Calculated properties

Compound	Space group	Functional	Maximum local spin moment [μB]
V4MnB2Ge	I4/mcm	DFT (PBE)	0.870